First-principles data

HSE06 run on BaBiSbB2O7 (space group R3) finished: volume = 14.2 Å³/atom
HSE06 run on ZnInAsS (space group R3m) finished: volume = 24.5 Å³/atom